Calculations on MnFe3Ni2 (space group P4mm) with BEEF-vdW yield a density of states within about 0.2 eV of the Fermi energy of 1.036 states/eV per atom, an electron spin polarization in an energy window around EF of -62.55 % and a maximum site-projected spin moment of 3.149 μ_B.
Calculations on the TbRh2B2C(100) surface (space group I4/mmm, #139) (3.8 Å thick film) with HSE yield a density of states within about 0.2 eV of the Fermi energy of 0.270 states/eV per atom, an electron spin polarization in an energy window around EF of 0.43 % and a maximum site-projected spin moment of 5.962 μ_B.
With HSE, we obtain for the Ti4Co5Cu(110) surface (space group P4/mmm, #123) (8.4 Å thick film) a density of states within about 0.2 eV of the Fermi energy of 0.367 states/eV per atom.
Calculations on the HfAs(110) surface (space group Cmcm, #63) (10.0 Å thick film) with GGA-PBEsol yield a density of states within about 0.2 eV of the Fermi energy of 0.522 states/eV per atom.
With LDA, we obtain for the (110) surface of Zr4N (space group Cmce) (11.1 Å film) a density of states within about 0.2 eV of the Fermi energy of 0.972 states/eV per atom.
With HSE, we obtain for the (100) surface of Sc3SiN (space group P4/mbm) (9.1 Å film) a density of states within about 0.2 eV of the Fermi energy of 0.617 states/eV per atom.
With GGA-PBEsol, we obtain for the FeCo4Ni3(11-20) surface (space group R3m, #160) (3.7 Å thick film) (remark: doubtful) a density of states within about 0.2 eV of the Fermi energy of 1.476 states/eV per atom and an electron spin polarization in an energy window around EF of -69.43 %.
With GGA-PBEsol, we obtain for a (11-20)-oriented film of Ta4SnC2P (slab thickness of about 8 Å, indexed in the ordered cell, Sn atoms nearest the surface replaced with Al) a density of states within about 0.2 eV of the Fermi energy of 0.622 states/eV per atom.